Computed values

Compound & System & Theory & Remark & Result \\
\hline
non-crystalline Nb2O5 & reaction Nb-O + H2S → Nb-SH + H-O of one molecule with one Nb-O bond, scissile bond of 1.83 Å chosen to give a low-energy product, attacked Nb center 5-fold coordinated by O, departing O 2-fold by Nb with a bond angle of 109° & r2SCAN on r2SCAN+rVV10 geometries & the same calculation in r2SCAN+rVV10 missed its lab check on reaction energies; a learned potential made the glass; other bonds change too; the search is unsure in glasses with a metal; the attacked bond doesn't fully break & energy of reaction from the separated gas molecule and glass, negative when energetically favored -0.26 eV \\
NiCl2(10-14) & ligand transfer Cl* + Ga(CH3)3 → CH3* + GaCl(CH3)2, which hands CH3 to a top Ni atom (originally bonded to 5 Cl), 1.44 nm² cell & rev-vdW-DF2//r2SCAN+rVV10 & not checked against measurements; its electronic state is in doubt; the product has a lower form & ΔE (separated reactants → separated products) 0.34 eV; product desorption energy 0.18 eV \\
hydroxylated bixbyite In2O3(111) with 3.4 bridging OH per nm² & etch step HBr(g) → Br (held as an anion, near the surface but with no covalent bond to it) + H (on 1 O) (HBr splitting its H-Br bond, starting over In and O), 1.78 nm² slab model & HSE06-D3(BJ)//r2SCAN+rVV10 & not checked against measurements & relative energy of the product (separated reactants = 0) -1.99 eV; lowest-energy-product ΔE for the same dissociation, from separated reactants, bonding may differ from the equation -2.27 eV \\
cyclo[C(CH3)(O)CHCHCHCH]* + * → cyclo[C(CH3)(O)CHCCHCH]* + H* over Rh(100) & - & RPBE//rev-vdW-DF2 & not checked against measurements & ΔE of reaction with adsorbates at infinite separation 0.58 eV \\
the reaction CH2CH(CH)O* + O* → CHCH(CH)O* + OH* on Ir(100) & - & rev-vdW-DF2 & not checked against measurements & ΔE of reaction with adsorbates at infinite separation -0.07 eV \\
fluorine-passivated α-Al2O3(0001) with 15.3 fluorine atoms per nm² & ligand transfer F* + Si(CH3)3(OCH3) → OCH3* + SiF(CH3)3, which hands OCH3 to a top Al atom (originally bonded to 3 O and 3 F), A = 1.37 nm² per surface cell & RPBE//r2SCAN+rVV10 & not checked against measurements; a surface atom is also pulled from its site; the product has a lower form & ΔE (separated reactants → separated products) 1.63 eV; product desorption energy 0.19 eV \\
elementary step PH3* + * → PH2* + H* on NiAl(100) with Al termination & - & r2SCAN+rVV10//rev-vdW-DF2 & not checked against measurements & ΔE of reaction with adsorbates at infinite separation -1.34 eV \\
the reaction MoF5* + SiI3* → MoF4* + SiFI3* on Mo/Si-terminated tetragonal MoSi2(110) & - & RPBE//rev-vdW-DF2 & this method puts whole depositions too far uphill & ΔE of reaction with adsorbates at infinite separation -0.75 eV \\